orthorhombic Zr2CuSi4(001) [No. 63], t_film = 9.2 Å by LDA (remark: doubtful: it includes the strain energy of another functional's geometry) → surface energy γ 2.1 J/m²
monoclinic Hf3Ti2TaN6 [No. 12] by PBEsol → minimum optical phonon frequency ω_min at the Γ point (imaginary modes negative) 104.0 cm-1
monoclinic In2AlAs3 [No. 4] by HSE06 → theoretical widest band gap in the vicinity of the Fermi level 1.212 eV, theoretical highest occupied to lowest unoccupied eigenvalue gap 1.212 eV
tetragonal HfPd2Ag [No. 123] by N12 (remark: doubtful: it includes the strain energy of another functional's geometry) → formation energy -0.5 eV/atom
tetragonal MgPd2Zn [No. 139], neutral Mg vacancy (V_Mg), 32-atom cell, μi = μi(pure element) by HSE06 (remark: doubtful: it includes the strain energy of another functional's geometry) → E_f 2.2 eV
orthorhombic Ti3NbMn4 [No. 47], Cd incorporated on the Mn sublattice (Cd_Mn) (next to 4 Nb and 4 Ti), 12.5% Cd-doped by PBEsol (remark: doubtful) → total magnetization of the cell 1.072 Bohr magnetons
trigonal PbAl2ZrO6(11-20) [No. 164], t_film = 3.4 Å by HISS+SOC → theoretical Eg (direct) 4.171 eV
monoclinic HfSeTe [No. 6], Sb incorporated on the Se sublattice (Sb_Se) (site 2 of 4), 1/8 substitution by rev-vdW-DF2 → density of electronic states g(E) within roughly 0.4 eV on either side of the Fermi level 0.239 states/eV per atom
Hf6GaSb2 [P-62m], (10-10) surface, 13.0 Å film by HSE06 → density of electronic states g(E) within roughly 0.2 eV on either side of the Fermi level 0.561 states/eV per atom
orthorhombic Y2Co5Ni5 [No. 47], Pd incorporated on the Ni sublattice (Pd_Ni) (next to 4 Co and 4 Ni), 1/10 substitution by HSE06 (remark: doubtful: the cells may be in different spin or electronic states, so their differences needn't come from the stated change) → density of electronic states g(E) within roughly 0.4 eV on either side of the Fermi level 0.332 states/eV per atom, spin polarization around the Fermi energy -23.37 %, total magnetization of the cell 21.88 Bohr magnetons, max. atomic spin moment ms 2.167 Bohr magnetons
tetragonal Mg2Rh2Zn [No. 127] by r2SCAN → density of electronic states g(E) within roughly 0.4 eV on either side of the Fermi level 0.514 states/eV per atom
hexagonal Ta2IrAl3(10-10) [No. 194], t_film = 4.4 Å by PET-OMat-S (machine-learned potential) → surface energy γ 1.8 J/m²
orthorhombic cesium octahydridotriborate [No. 63], neutral B vacancy (V_B) (3-fold site), 72-atom cell, μi = μi(pure element) by r2SCAN (remark: doubtful: it includes the strain energy of another functional's geometry) → E_f 2.7 eV
trigonal In3Al5N6P2 [No. 156], Zn incorporated on the Al sublattice (Zn_Al) (site 2 of 5), 1/15 substitution by rev-vdW-DF2 → density of electronic states g(E) within roughly 0.4 eV on either side of the Fermi level 0.077 states/eV per atom
monoclinic HgC4N2H4Br2 [No. 12], neutral H vacancy (V_H), periodic cell with 26 atoms by DSH → theoretical widest band gap in the vicinity of the Fermi level 4.633 eV, theoretical highest occupied to lowest unoccupied eigenvalue gap 4.633 eV, total magnetization of the cell 1 Bohr magnetons, max. atomic spin moment ms 0.324 Bohr magnetons
triclinic KNa2YBrCl5 [No. 1] by r2SCAN → formation energy -2.3 eV/atom
hexagonal TaW2MoN4(11-20) [No. 187], t_film = 5.7 Å by PBEsol → vacuum work function 4.1 eV
tetragonal AuPb3(101) [No. 121], t_film = 8.0 Å by r2SCAN (remark: doubtful) → density of electronic states g(E) within roughly 0.2 eV on either side of the Fermi level 0.422 states/eV per atom
hexagonal Hf6AuAs2 [No. 189] by MACE-MPA-0 (machine-learned potential) → c44 81.11 GPa, VRH Poisson's ratio 0.334, polycrystalline longitudinal sound velocity 4.051 km/s, isotropic aggregate VS 2.023 km/s, θD from the mean sound velocity 250.3 K
hexagonal Mg2RuGa(10-10) [No. 194], t_film = 7.5 Å by r2SCAN → surface energy γ 1.5 J/m²
Zr3Ti2Zn, (110) slab, t ≈ 9 Å, outermost Ti atoms replaced with Hf by PBEsol (remark: doubtful) → density of electronic states g(E) within roughly 0.2 eV on either side of the Fermi level 1.335 states/eV per atom
orthorhombic Pt2GeSn(100) [No. 59], t_film = 7.9 Å by rVV10 → vacuum work function 4.8 eV
W2IrRh [I4/mmm], (100) surface, 9.7 Å film by BLYP (remark: doubtful: it includes the strain energy of another functional's geometry) → surface energy γ 2.7 J/m²
4Hb-tantalum disulphide [No. 194] by LDA → density of electronic states g(E) within roughly 0.4 eV on either side of the Fermi level 0.531 states/eV per atom
triclinic Sc2ZnVO6 [No. 1], neutral Sc vacancy (Vac_Sc) (site 2 of 2), periodic cell with 30 atoms by LDA → total magnetization of the cell 0.000 Bohr magnetons, max. atomic spin moment ms 0.000 Bohr magnetons
alpha-trizinc divanadate, Ir incorporated on the Zn sublattice (Ir_Zn) (site 2 of 2), 1/6 substitution by PBEsol → total magnetization of the cell 1 Bohr magnetons, max. atomic spin moment ms 0.203 Bohr magnetons
monoclinic BaMgAu2Zn2 [No. 12] by r2SCAN → density of electronic states g(E) within roughly 0.4 eV on either side of the Fermi level 0.429 states/eV per atom
rhombohedral InBiTe2(11-20) [No. 160], t_film = 8.8 Å by TASK → theoretical VBM–CBM gap 1.4 eV
trigonal In2GaAl3As6 [No. 157], neutral Al on the As site (Al_As) (next to 1 Al, 1 Ga and 2 In), 36-atom cell, μi = μi(pure element) by PBEsol (remark: doubtful) → E_f 2.5 eV
tetragonal Sc3Ru2Al [No. 123] by PET-MAD-S 1.6 (machine-learned potential) → minimum optical phonon frequency ω_min at the Γ point (imaginary modes negative) 106.0 cm-1
Mg2Zn3Se4Te [R3m] by r2SCAN → theoretical VBM–CBM gap 1.1 eV
AlB2 [P6/mmm], (11-20) surface, 4.5 Å film by HSE06 (remark: doubtful) → vacuum work function 5.1 eV